Simulation summary

Crystal; Case; Functional; Remark; Integrated molar absorption coefficient summed over their IR stretching bands (after the step, field normal to the surface) [km/mol]
(110) face of zinc-blende ZnS covered with one H2S per outermost zinc atom, with one in three molecules dissociated into SH and H; those unreacted S-H bonds that were held in place (6 per cell) around the step S-H* + SiMe3(NMe2) → S-SiMe3* + HNMe2, 1.2 nm² cell; finite-field PBEsol; "not checked against measurements; the product may have lower forms; each bond is taken as a local mode"; 58